crystal  system  functional  kinetic energy of the AlBr along the normal (at 280.33 fs) [eV]  kinetic energy of the AlBr along the normal (at 381.62 fs) [eV]
aluminum (110) (clean starting surface, added bromine coverage 4.4 nm⁻²)  recoil ejection of AlBr from the surface, 0.90 nm² cell, 0 K, one simulation of a 3.15 eV kick along the outward normal to the whole AlBr unit, which is anchored by 7 Al-Al bonds and whose Al sits 2.31 Å below the top atom  r2SCAN molecular dynamics  0.16  0.12